Computed values

compound	case	method	remark	smallest bond length d(Ta–Ta) [Å]	longest Ta–Ta bond length [Å]	min. Ta-Cl bond length (Cl in adsorbate) [Å]	maximum Ta–Cl bond distance to the adsorbate [Å]
adsorbate-free Ta (110) facet	surface Ta atom (bonded to 10 Ta, and to 2 Cl of the adsorbate; 0.1 Å above the adsorbate-free surface's top heavy atom; one of 2 alike) beside reacted MoCl5 (split into Mo (on Ta) and 5 × Cl (on Ta)), adsorbed at a surface density of 0.81 × 10¹⁴ per cm²	r2SCAN+rVV10	other products may be lower	2.71	3.36	2.57	2.94